Task: estimate the harmonic transition-state theory on optB88-vdW//rev-vdW-DF2 result for Mo(C₆H₆)(CO)₃* → Mo(cyclo[CCHCHCHCHCH])(CO)₃* + H* on Mo(110) with 9.1 CO per nm² adsorbed beforehand (1.75 nm² cell) (remark: the same calculation in rev-vdW-DF2 missed its lab check on clean surfaces' barriers; the barrier may be too high, as the path starts above the reactants' lowest state; any barrier to entering the layer is left out; may be too fast, as any rise to the separated fragments isn't counted).
Answer: log10 γ (reaction probability per gas-phase collision with the surface, no blocking by the layer, 300 °C) 0.0

Task: estimate the harmonic transition-state theory on RPBE//rev-vdW-DF2 result for the decomposition of surface-bound SiH₄ to surface-bound SiH₃ and H on Ru(0001) with 6.9 coadsorbed Cl atoms per nm² (1.02 nm² cell) (remark: any barrier to entering the layer is left out).
Answer: log10 γ (reaction probability per gas-phase collision with the surface, no blocking by the layer, 300 °C) -4.4